First-principles data

largely disordered NiTi/HfSiO4 stack by DFT (r2SCAN) (remark: a learned potential made the glass; this method failed its lab check) -> effective metal work function 4.011 eV